Calculated properties

formula	space group	case	experiment	method	remark	result
CaCu2Sn2	C2/m	-	-	DFT-PBEsol	-	formation enthalpy -0.36 eV per atom
ZnAl3	P-6m2	-	-	DFT-r2SCAN	-	volume per atom 15.7 A^3/atom
Ag2CdGeS4	I-4	+2.25% biaxial strain in the (001) plane, other dimensions held	unstrained Ag2CdGeS4 (orthorhombic): band gap = 2.32 eV	DFT-HSE06	-	calculated bandgap 1.90 eV
ZnGa2SeSTe2	P1	-	-	r2SCAN+D3(BJ)-ATM	doubtful: it includes the strain energy of another functional's geometry	formation enthalpy -0.63 eV per atom
double perovskite Cs2NaScBr6	-	-	-	DD-r2SCANH	-	calculated minimum direct energy gap 6.209 eV
In2B3As4Sb	Cm	-	-	DFT-r2SCAN	-	softest optical mode frequency at q = 0 (negative if unstable) 42.53 cm-1
LaPdBi	F-43m	-	-	DFT-PBEsol	-	formation enthalpy -0.99 eV per atom
BaSrZnGa	R3m	-	-	DFT-PBEsol	-	softest optical mode frequency at q = 0 (negative if unstable) 53.06 cm-1; e-ph resistivity at room temperature (I ∥ ab) 122.5 μΩ cm; c-axis electron-phonon resistivity at room temperature 278.5 μΩ cm; EPC constant λ 0.782; 300 K electron mean free path 1.863 nm
RbCsHgTe	F-43m	-	-	AM05	-	calculated minimum direct energy gap 2.145 eV
GaAl3N2As2	Cmm2	-	-	SCAN+rVV10	-	calculated bandgap 0.00 eV
InAlSe2	C2/c	-	-	DFT-r2SCAN	-	formation enthalpy -0.81 eV per atom
Rb2MgCdF6	Fm-3m	+1.5% biaxial strain in the (001) plane	-	DFT-HSE06	-	calculated bandgap 7.26 eV